DFT results

| formula | space group | functional | remark | result |
|---|---|---|---|---|
| Mn2SnSiO6 | I-42d | r²SCAN+U+rVV10 | - | maximum local magnetic moment 4.29 μB; magnetisation μ0M 0.00 T; E(lowest non-FM order) − E(FM) -21 meV per magnetic atom |
| Mg6ZnFe17O31N | P1 | r2SCAN | - | maximum local magnetic moment 3.84 μB; magnetisation μ0M 0.30 T; E(lowest non-FM order) − E(FM) -343 meV per magnetic atom |
| trigonal Cr2Cd2C | P-3m1 | r2SCAN | - | maximum local magnetic moment 2.05 μB; magnetisation μ0M 0.00 T; spin polarization ratio at the Fermi energy (absolute value) 0.00 %; E(lowest non-FM order) − E(FM) -174 meV per magnetic atom |
| YCrMoN4 | Cm | r2SCAN | the magnetic order is undecided | maximum local magnetic moment 1.96 μB; magnetisation μ0M 0.35 T; spin polarization ratio at the Fermi energy (absolute value) 15 % |